crystal	system	method	remark	result
CH3CH(CH2)CH3-covered Al-terminated θ-CuAl2(001)	cell cross-section 1.46 nm^2	optB88-vdW//rev-vdW-DF2	not checked against measurements	ΔEf per adsorbate at 0.7 nm^-2 vs. CH4(g) and H2(g), mean 1.86 eV; ΔEf per adsorbate at 1.4 nm^-2 vs. CH4(g) and H2(g), mean 1.81 eV; ΔEf per adsorbate at 2.7 nm^-2 vs. CH4(g) and H2(g), mean 1.75 eV
isolated Re⁰–Re⁰ atom pair	lowest electronic state found, relative to the separated-atom limit	scalar-relativistic r2SCAN	not checked against measurements	interaction energy at a separation of 1 Å 275.9 eV
pristine am-InGaZnO4 surface	C atom (bonded to 3 C and Ru; one of 2 alike) of intact adsorbed Ru(EtCp)2, coverage 0.86 × 10¹⁴ cm⁻²	HSE06 ΔSCF on r2SCAN+rVV10 geometries	not checked against measurements; one small patch, and a learned potential made the glass; a bond of the surface opens	core-level C 1s binding-energy shift (relative to C bonded to 3 C and Ru in gaseous Ru(EtCp)2) 1.44 eV
gaseous V(SH)	name: (sulfanyl)vanadium	binary-encounter-Bethe (BEB) theory on Hartree-Fock orbitals with an ωB97M-V threshold	not checked against measurements; Hartree-Fock's electronic state may differ from DFT's	σ_ion (total, electron impact, 50 eV) 8.41 Å²; σ_ion (total, electron impact, 70 eV) 8.35 Å²; σ_ion (total, electron impact, 100 eV) 7.81 Å²; σ_ion (total, electron impact, 200 eV) 5.97 Å²; σ_ion (total, electron impact, 500 eV) 3.46 Å²; σ_ion (total, electron impact, 1000 eV) 2.10 Å²
HCN* → CN* + H* on Ir(211)	-	rev-vdW-DF2	this method missed its lab check	ETS − EIS, with the adsorbed reactant as initial state 0.52 eV; transition-state level on the energy profile, with the gas-phase reactant as zero -1.49 eV
a free-standing (111) film of 5 cation layers cut from polar orthorhombic (Pca21) Hf0.5Zr0.5O2	polar axis c, Hf and Zr in alternate planes, with 4 × (O replaced by NH) on each face per 45 Å² cell	r2SCAN on r2SCAN+rVV10 geometries	not checked against measurements; includes the effect of the field from its faces' net charge	area-normalized excess energy ΔE/2A (average of both faces, relative to the crystal and free NH3 and H2O at 0 K) 3.082 J/m²; relative energy ΔE with the bulk m-phase (P21/c) and isolated NH3 and H2O at 0 K as reference states 927.8 meV per cation; ΔE per O → NH substitution vs. the bare slab (NH3 in, H2O out, negative if favorable) 1.182 eV
SiO on the mixed nickel/silicon-terminated NiSi (111) surface	-	detailed balance with unit sticking on optB88-vdW//rev-vdW-DF2	the same calculation in rev-vdW-DF2 missed its lab check on binding energies	log10 of the thermal desorption rate constant k_des in s⁻¹ at 200 °C -13.3; log10 of the thermal desorption rate constant k_des in s⁻¹ at 300 °C -8.0; log10 of the thermal desorption rate constant k_des in s⁻¹ at 400 °C -4.3
the gas-phase reaction Y(OiPr)3 → Y(OH)(OiPr)2 + propene	-	transition-state theory on ωB97M-V//PBE0-D3(BJ)	not checked against measurements	log10 k_uni (s⁻¹) in the high-pressure limit at 200 °C -17.8; log10 k_uni (s⁻¹) in the high-pressure limit at 300 °C -12.4; log10 k_uni (s⁻¹) in the high-pressure limit at 400 °C -8.5
the second transition state in the aqueous cleavage of the Si-N bond of Si(OH)-NH at a corner of the cage Si4(NH)6, whose other corners bear H (a cluster model of silicon nitride) by F⁻	3 further explicit waters, etchant at 1 mol/L, associative path; at this point: H transfer	ωB97M-V/SMD//B3LYP-D4	-	Wiberg bond index (WBI) for the Si-N bond to the departing group 0.48; IAO charge on the central Si atom 1.77 e; IAO charge q(N) of the leaving atom -1.04 e
the gas-phase reaction MnCp(CO)2(thf) → MnCp(CO)2 + THF	thf: tetrahydrofuran	r2SCAN-D4//PBE0-D3(BJ)	this method missed its lab check; a ground state's spin is unsure	BDE at 298 K 91.8 kJ/mol
gas-phase reaction MoHF4 → MoF3 + HF	-	transition-state theory on ωB97M-V//PBE0-D3(BJ)	not checked against measurements; the products need a change of spin	log10 k_uni (s⁻¹) in the high-pressure limit at 200 °C -2.9; log10 k_uni (s⁻¹) in the high-pressure limit at 300 °C 0.0; log10 k_uni (s⁻¹) in the high-pressure limit at 400 °C 2.1
gas-phase dissociation SnMe3(iPr) → SnMe3 + iPr	-	PBE0-D3(BJ)//ωB97X-D3(BJ)	not checked against measurements	bond cleavage energy at 0 K 2.51 eV
antipolar orthorhombic (Pbca) Hf0.5Zr0.5O2 doped with 12.5 cat.% Lu, charge-compensated by oxygen vacancies on 3.12% of the O sites	no applied stress, one SQS realization with cell contents Hf14Zr14Lu4O62	r2SCAN+rVV10	-	CN_eff(O) 3.4; mean bond distance of O to its bonded neighbours 2.142 Å
β-Si3N4 (0001) surface with NH2 and NH densities of 6.0 and 6.0 nm⁻², respectively	reaction Hf-N-H* + AlCl3 → Hf-N-AlCl2* + HCl (next cycle's ligand exchange; following N-H* + HfCl4 → N-HfCl3* + HCl and then N-HfCl3* + NH3 → N-HfCl2(NH2)* + HCl and then N-HfCl2(NH2)* + NH3 → N-HfCl(NH2)2* + HCl and then N-HfCl(NH2)2* + NH3 → N-Hf(NH2)3* + HCl; the grafted Hf is bonded to one N and two NH2 of the surface), periodic surface cell, 1.50 nm²	transition-state theory on HSE06-D3(BJ)//r2SCAN+rVV10	r2SCAN+rVV10 missed its lab check on barriers; the products lie above the transition state; the saddle may be that of another motion	lg(k/s⁻¹), adsorbed state → TS, at 100 °C -2.8; lg(k/s⁻¹), adsorbed state → TS, at 200 °C 0.6; lg(k/s⁻¹), adsorbed state → TS, at 300 °C 2.9; lg(k/s⁻¹), adsorbed state → TS, at 400 °C 4.4
wurtzite Al0.67Sc0.33N alloyed with Zn at 8.33% of the metal sites and O at 8.33% of the non-metal sites	unstressed single-domain crystal, disorder represented by a single Al28Sc16Zn4N44O4 quasirandom cell	r2SCAN	not checked against measurements	elastic constant C11 298 GPa; elastic constant C12 152 GPa; elastic constant C13 126 GPa; elastic constant C33 186 GPa; elastic constant C44 99 GPa
F-modified Cu(111) (1.5 F nm⁻² added to the bare surface)	recoil ejection of Cu from the surface, kick along the outward normal to the Cu atom, which has 9 Cu-Cu and 1 Cu-F bonds to the surface and lies 1.40 Å below the highest atom, 0.66 nm² cell at 0 K, one trajectory after a recoil of 5.706 eV	r2SCAN molecular dynamics	may be off, as the trajectory didn't conserve energy well	magnetic moment from the spin density inside the Cu's atomic spheres at a simulation time of 121.97 fs 0.00 μB; magnetic moment from the spin density inside the Cu's atomic spheres at a simulation time of 154.66 fs 0.26 μB
perovskite SrTiO3 with 1 Ti replaced by Si in a supercell of 4 formula units	unstressed P4/m structure, pseudo-cubic axes ordered a ≤ b ≤ c	r2SCAN+rVV10	not checked against measurements	lattice parameter along the a axis 3.831 Å; cell parameter along the b axis 3.831 Å; c lattice parameter 3.843 Å; unit-cell volume per formula unit (V/Z) 56.40 Å3; mean metal–anion–metal bridging angle between octahedra 176.6 degrees
EtCOOH adsorbed on hydroxylated α-Al2O3(0001), with 15.3 bridging OH per nm²	coverage 0.73 per nm², intact	ωB97M-V//r2SCAN+rVV10	not checked against measurements	adsorption energy, defined as E(adsorbate/surface) − E(surface) − E(free adsorbate) -0.96 eV
N-for-O substitution in amorphous In-Ga oxide with 1 In to every 5 Ga	site: O, original bonds: O–Ga 1.83 Å, O–Ga 1.95 Å, O–Ga 1.95 Å	HSE06	a learned potential made the glass; not checked against measurements, and a related check on crystals missed; a single hole may be bound too weakly; one site in one model	effective Hubbard correlation energy U of the defect 0.55 eV
the gas-phase ion-pair formation e⁻ + MoO2Cl(NEtMe) → MoOCl(NEtMe)⁺ + O⁻ + e⁻	-	B2GP-PLYP-D3(BJ)//ωB97X-D3(BJ)	not checked against measurements; spin-contaminated	thermochemical threshold at 0 K 12.88 eV
4H-carborundum	Mo dopant on a Si site (MoSi), Si(k) site, total magnetization 0 μ_B (q = +2) and 1 μ_B (q = +1)	HSE06	such values missed their lab check	Franck–Condon shift dFC in charge state +2, from the geometry of charge state +1 0.33 eV; Huang–Rhys factor S for relaxation in charge state +2 from the geometry of charge state +1 4.0; effective phonon energy ħΩ in charge state +2, along the +2/+1 configuration coordinate 75 meV; Franck–Condon shift dFC in charge state +1, from the geometry of charge state +2 0.33 eV; Huang–Rhys factor S for relaxation in charge state +1 from the geometry of charge state +2 4.0; effective phonon energy ħΩ in charge state +1, along the +2/+1 configuration coordinate 75 meV
TiCp(NMe2)3 adsorbed on bare C54-TiSi2(001)	adsorbed as the whole molecule, 0.64 per square nanometre	r2SCAN+rVV10	the thin slab distorts; the surface is metastable, as it has a lower form	Bader charge on the adsorbate (net, positive for electron loss) -0.16 e; adsorption-induced work function change -0.63 eV
gaseous SiF3(NHtBu)	-	PBE0-D3(BJ)	-	magnitude of the dipole moment 3.24 D; HOMO level -7.69 eV; calculated ε_LUMO − ε_HOMO 7.28 eV; zero-point correction 390.0 kJ/mol; standard molar entropy S°_m(298 K) 430 J/(mol K); ω of the strongest IR band (harmonic) 974 cm⁻¹
conversion of [Zr(OH)4(H2O)2] to [Zr(NH2O)(OH)3(H2O)2] in water with uptake of NH2OH and release of H2O	ligand, in any protonation state: hydroxylamine	ωB97M-V/SMD//B3LYP-D4 with no outer waters	not checked against measurements, and ωB97M-V/SMD's mean absolute error on binding constants is 8.1 log units	log_10 K (25 °C) 1.4; ΔG°_rxn(25 °C) -8.1 kJ/mol